Simulation summary

According to MACE-MPA-0 (machine-learned potential), the (100) surface of GaScO3 (C2/m) (12.7 Å film) has a surface energy per unit area of 0.54 J m-2.
According to r2SCAN+rVV10, the (010) surface of Ta2O5 (Cmmm) (6.5 Å film) has an E_vac − E_VBM of 5.86 eV.
According to PET-MAD-S 1.6 (machine-learned potential), Al12Sb3PAs8 (Cm) has a modulus of rigidity (Hill average) of 36.99 GPa, a VRH-averaged elastic modulus E of 92.75 GPa, a Γ-point frequency of the computational cell's topmost phonon branch of 392.6 1/cm and a formation energy referenced to the Imm2 phases of Al3PAs2 and Al3SbAs2 of 8.391 meV per atom.
According to PBE, a neutral vacancy on the Ge sublattice in HfGeO4 (Cmmm) (48-atom cell) has a mean radial shift ⟨Δr⟩ of the defect's first neighbours (negative if inward) of 0.273 angstrom and a maximum host-atom displacement of 0.420 angstrom.
According to RPBE, V substituting for Re in cubic ReO3 (Pm-3m) (1 in 8) (remark: doubtful: the k-mesh, or the interpolation on it, may be too coarse) has a near-Fermi-level density of states (DOS, window half-width ≈ 0.4 eV) of 0.219 states/eV per atom.
At the PBEsol level, SrZn2N2 (strontium zinc nitride) (P2/m) shows a volume of 14.5 Å3/atom.
At the PET-MAD-S 1.6 (machine-learned potential) level, In4SeS3 (Pm-3m) shows an elastic-constant Debye temperature TD of 238.8 K.
At the MACE-MPA-0 (machine-learned potential) level, a (110) slab of RuNiAl2 intermetallic (P4/mmm) (6.3 Å film) shows a surface energy per unit area of 1.94 J m-2.
According to PBE, a (11-20) slab of TiSiC2 (R3m) (4.8 Å film) has an EA of 3.77 eV.
According to PBEsol, K substituting for Ba in BaSrTi2O6 (Cm) (1 in 4) (remark: doubtful) has a cell spin magnetic moment of 0.419 μB and a maximum atom-resolved spin moment of 0.025 μB.
According to PBEsol, Y2O3 (R-3c) has a heat of formation of -3.60 eV atom⁻¹. When Y2O3 (C) is measured, the formation enthalpy is -1905.3 kJ/mol (298 K).
According to WC, the (10-10) surface of wurtzite CdSe (P63mc) (7.6 Å film) has an E_vac − E_VBM of 5.72 eV. As measured, CdSe (wurtzite, P63mc) has an ionisation energy of 6.62 eV (photothreshold).
At the PBEsol level, In on the Ge site in MoW2GeSi5 (P1) (1 in 4) shows a substitutional energy of 1.62 eV.
At the PW91 level, In on the Zn site in Zn4TeSe3 (P-43m) (1 in 16) shows a maximum atom-resolved spin moment of 0.130 μB.
According to AM05, a (010) slab of Ba2LaNbO6 (barium lanthanum niobium oxide) (C2/m) (6.1 Å film) (remark: doubtful: it includes the strain energy of another functional's geometry) has a surface energy per unit area of 0.88 J m-2.
At the PET-OMat-S (machine-learned potential) level, Al on the Ge site (site 1 of 2) in Ge3Si3N8 (C2) (1 in 6) shows a substitutional energy of -1.69 eV.
At the PBE level, a (100) slab of NbWMo intermetallic (Fmm2) (7.9 Å film) shows a WF of 3.52 eV.
According to MACE-MPA-0+D3(BJ) (machine-learned potential), the (11-20) surface of CdHgSSe (P3m1) (8.6 Å film) has a surface energy per unit area of 0.34 J m-2.
According to HSE06@PBE, a neutral vacancy on the Si sublattice in Si2CN4 (Aea2) (28-atom cell) has a theoretical maximum gap around the Fermi energy of 4.014 eV, a theoretical energy gap between occupied and unoccupied states of 0.284 eV, a cell spin magnetic moment of 4 μB and a maximum atom-resolved spin moment of 0.301 μB.
At the HSE06@PBE level, a (11-20) slab of wurtzite ZnSe (P63mc) (8.1 Å film) shows a theoretical lowest direct band-gap energy E_dir of 2.994 eV. When bulk ZnSe (wurtzite, P63mc) is measured, the band gap is 2.8 eV.
At the PBE+D3(BJ) level, neutral O at an interstitial site in W2MoS6 (tungsten molybdenum sulfide) (Cm) (27-atom cell, from the pure elements) shows a formation enthalpy of 1.89 eV.
At the r2SCAN level, a neutral C interstitial in Sr2CrO4Cl (Pbcm) (32-atom cell) shows a cell spin magnetic moment of 6 μB.
According to PBEsol, the (110) surface of TaNbRu2 (P4/mmm) (6.4 Å film) has an average nearest-neighbor distance of 2.640 angstrom, a slab thickness d between the centres of the outermost atoms of 4.443 angstrom and a shortest interatomic contact of 2.591 angstrom.
According to LDA, In on the Si site in β-SiC (1 in 16) (remark: doubtful: it includes the strain energy of another functional's geometry) has a substitutional energy of 4.20 eV.
According to LDA, a (100)-oriented film of InBi intermetallic (about 12 Å thick, with P for the outermost Bi) (remark: doubtful) has a near-Fermi-level density of states (DOS, window half-width ≈ 0.2 eV) of 0.236 states/eV per atom.
According to PBE, a (001) slab of beta-FeB (Pnma) (4.0 Å film) has a net magnetic moment μ of 0.99 Bohr magnetons per atom.
According to LDA, neutral antisite Hg on the Cd sublattice (site 4 of 5) in Cd5HgS6 (cadmium mercury sulfide) (P3m1) (36-atom cell, from the pure elements) (remark: doubtful: it includes the strain energy of another functional's geometry) has a formation enthalpy of 0.85 eV.
According to r2SCAN, neutral antisite Ge on the In sublattice in a sheet of GeIn2Te4 (28-atom cell) (remark: doubtful) has a WF of 5.40 eV.
At the r2SCAN+D3(BJ) level, a sheet of 1T-HfS2 (P-3m1) (1 layer) shows an E_vac − E_VBM of 6.70 eV.
At the PBEsol level, Sn on the Zr site (site 1 of 2) in HfZr4N5 (hafnium zirconium nitride) (R-3m) (8.33% Sn) shows a near-Fermi-level density of states (DOS, window half-width ≈ 0.4 eV) of 0.307 states/eV per atom.
At the LDA level, a sheet of 3R-MoSe2 (R3m) (1 layer) shows a CBM effective mass of 0.52 mₑ.
At the PBEsol level, the (11-20) surface of SnSi4C3Ge2 (P3m1) (6.9 Å film) shows a surface energy per unit area of 0.78 J m-2.